{"formula": "zinc-blende InP", "sg": "F-43m", "case": "Zr on In's site, charge +1, atom: P with 1 Zr at 2.53 Å and 3 In at 2.60 Å, 2.5 Å from the defect", "xc": "HSE06 ΔSCF on r2SCAN geometries", "remark": "such values missed their lab check, which had only other elements; one k-point can split like atoms by about 0.3 eV", "core-level P 2p binding-energy shift (relative to the perfect crystal) [eV]": 0.21}